DFT results

Crystal  Case  Method  Remark  Energy of the +1/0 transition level relative to the valence-band edge of Si0.75Ge0.25 [eV]  Energy of the 0/-1 transition level relative to the valence-band edge of Si0.75Ge0.25 [eV]
interstitial H near the interface of pseudomorphic Si on Si0.75Ge0.25(001)  8.2 Å from interface 1 inside Si0.75Ge0.25, charge-dependent bonding: 2 Si at +1, 1 Si at -1  TASK  one site in one model; a metastable level in HSE06; the same calculation in HSE06 missed its lab check  0.59  0.23